orthorhombic Ir-Rh-Au-Zn compound IrRhAu4Zn10 (Cmmm) | r2SCAN (remark: doubtful: it includes the strain energy of another functional's geometry) | ΔH_mix relative to IrAu2Zn5 (I4/mmm) and RhAu2Zn5 (I4/mmm) 0.289 meV per atom